{"compound": "OH-terminated amorphous SiO2 (4.1 OH nm⁻²)", "system": "adsorbed product of the step O-H* + SiMe3(NC4H8) → O-SiMe2(NC4H8)* + CH4, at a coverage of 0.69/nm²", "method": "r²SCAN on r²SCAN+rVV10 geometries", "remark": "one small patch, and a learned potential made the glass; the surface is metastable, as it has a lower form; the product may have lower forms", "vacuum level (VL) shift due to the adsorbate, referenced to the adsorbate-free surface [eV]": -0.37}
{"compound": "bare Si(100), with buckled dimers (p(2×2))", "system": "reacted Cl2 (split into 2 × Cl (on Si)), coverage 0.85 per nm²", "method": "r²SCAN on r²SCAN+rVV10 geometries", "remark": "other products may be lower", "vacuum level (VL) shift due to the adsorbate, referenced to the adsorbate-free surface [eV]": 0.24}